Within optB88-vdW//rev-vdW-DF2, the reaction HCOOH* → HCO* + OH* on Ir(111) precovered with 1.9 hfac per nm² (1.61 nm² cell, hfac: hexafluoroacetylacetonate) (remark: the same calculation in rev-vdW-DF2 missed its lab check on clean surfaces' barriers; the layer rearranges into a higher form than its reference, and a lower one may exist) is found to have a reverse activation barrier from the separately adsorbed products of 0.35 eV.
Within r2SCAN+rVV10//rev-vdW-DF2, the reaction N2H4* + F* → NH2NH* + HF* on Ru(0001) precovered with 11.8 F per nm² (periodic surface cell of 1.02 square nanometres) (remark: the same calculation in rev-vdW-DF2 missed its lab check on clean surfaces' barriers; an adsorbed state may be short-lived) is found to have a reverse activation barrier from the separately adsorbed products of 1.26 eV.